HCOO adsorbed on the Mo(110) surface precovered with 3.6 × 10^14 PF₃/cm², periodic surface cell of 1.12 square nanometres
functional: rev-vdW-DF2
minimum adsorbate–surface O–Mo distance: 2.14 Å
minimum adsorbate–surface C–Mo distance: 2.28 Å
d_max(O-C) within the adsorbate: 1.37 Å
carbon–hydrogen bond length in the adsorbate: 1.10 Å